First-principles data

Formula & Space group & Functional & Remark & Theoretical minimum direct gap minus fundamental gap from G0W0, excluding exciton binding [eV] \\
\hline
LaTiTaO6 & P312 & G0W0@r²SCAN & - & 0.08 \\
Ba$_{2}$Sr$_{4}$Hf$_{3}$O$_{10}$S$_{2}$ & Cmce & G0W0@r²SCAN & - & 0.00 \\
BeWO$_{4}$N$_{2}$ & P6$_{3}$mc & G0W0@r²SCAN & - & 0.03 \\
Sr3(AsO4)2 & R-3m & G0W0@r²SCAN & - & 0.06 \\
MgZnO2 & P2/m & G0W0@r²SCAN & - & 0.00 \\
MgGa2SiP4 & I-4 & G0W0@r²SCAN & - & 0.00 \\
cubic K$_{2}$Sn$_{2}$O$_{3}$ & - & G0W0@r²SCAN & - & 0.05 \\
Dy$_{4}$O$_{5}$S & P$\bar{3}$m1 & G0W0@r²SCAN & 4f levels left out & 0.08 \\
periclase (magnesia) & - & G0W0@r²SCAN & - & 0.00 \\
chalcopyrite ZnSiP2 & I-42d & G0W0@r²SCAN & - & 0.00 \\
Ca$_{3}$Cd$_{2}$O$_{5}$ & Immm & G0W0@r²SCAN & - & 0.36 \\
H$_{8}$Si$_{9}$C$_{4}$O$_{15}$F$_{6}$ & P1 & G0W0@r²SCAN & - & 0.00 \\
CrSn$_{2}$O$_{4}$(PO$_{4}$)$_{2}$ & P$\bar{1}$ & G0W0@r²SCAN & - & 0.00 \\
TlTc$_{2}$O$_{8}$ & P$\bar{1}$ & G0W0@r²SCAN & - & 0.15 \\
Cd$_{3}$ZnTe$_{4}$ & P$\bar{4}$3m & G0W0@r²SCAN & - & 0.00 \\
BiMgSbO$_{6}$ & P4$_{2}$nm & G0W0@r²SCAN & - & 0.00 \\
Li$_{2}$Mg$_{5}$In$_{2}$O$_{9}$ & C2/m & G0W0@r²SCAN & - & 0.10 \\
H2SiCO & Cmc21 & G0W0@r²SCAN & - & 0.00 \\
KTmZrSe$_{4}$ & P2/c & G0W0@r²SCAN & 4f levels left out & 0.00 \\
RaBa3SrO(O2)4 & I4mm & G0W0@r²SCAN & - & 0.00 \\
Li$_{5}$Ga$_{4}$Al$_{11}$O$_{10}$N$_{10}$ & Pmc2$_{1}$ & G0W0@r²SCAN & - & 0.00 \\